Computed values

Q: What does HSE06 give for MnTiTeO6 (P-31c)?
A: The electronic contribution to the dielectric constant is 4.26, the refractive index is 2.06, the birefringence is 0.281, the sub-bandgap reflectance is 0.120 and the high-frequency polarizability α∞ is 13.1 Å³ per formula unit.

Q: What does r2SCAN give for alpha-stannous fluoride?
A: The electronic contribution to the dielectric constant is 3.46, the ε0 − ε∞ is 19.5, the refractive index is 1.86, the birefringence is 0.091, the sub-bandgap reflectance is 0.090 and the high-frequency polarizability α∞ is 5.67 Å³ per formula unit.

Task: estimate the r2SCAN result for InAsO3 (R3m).
Answer: electronic contribution to the dielectric constant 3.54, ε0 − ε∞ 3.70, refractive index 1.88, birefringence 0.052, sub-bandgap reflectance 0.093 and high-frequency polarizability α∞ 8.52 Å³ per formula unit

Q: What does HSE06 give for MgAs2 (I4122)?
A: The electronic contribution to the dielectric constant is 9.17, the refractive index is 3.03, the birefringence is 0.137, the sub-bandgap reflectance is 0.254 and the high-frequency polarizability α∞ is 12.7 Å³ per formula unit.

Task: estimate the HSE06 result for Na2Ca3Si3O10 (C2/c).
Answer: electronic contribution to the dielectric constant 2.56, refractive index 1.60, birefringence 0.033, sub-bandgap reflectance 0.053 and high-frequency polarizability α∞ 19.3 Å³ per formula unit

Q: What does r²SCAN and HSE06 give for BaLaCuO2(BO3) (P4bm)?
A: The electronic contribution to the dielectric constant is 4.06, the ε0 − ε∞ is 12.2, the refractive index is 2.01, the birefringence is 0.137, the sub-bandgap reflectance is 0.113 and the high-frequency polarizability α∞ is 14.1 Å³ per formula unit.

Q: What does r2SCAN give for magnesium arsenate (Mg3(AsO4)2) (P21/c)?
A: The electronic contribution to the dielectric constant is 2.62, the ε0 − ε∞ is 2.98, the refractive index is 1.62, the birefringence is 0.040, the sub-bandgap reflectance is 0.056 and the high-frequency polarizability α∞ is 14.4 Å³ per formula unit.

Q: What does HSE06 give for Ca2Ga2GeO7 (P21)?
A: The electronic contribution to the dielectric constant is 3.01, the refractive index is 1.74, the birefringence is 0.009, the sub-bandgap reflectance is 0.072 and the high-frequency polarizability α∞ is 15.5 Å³ per formula unit.